* InGaAlPTe3 (Cm): r2SCANh energy of mixing from Ga2AlPTe3 and In2AlPTe3 in the Cm structure -2.452 meV/atom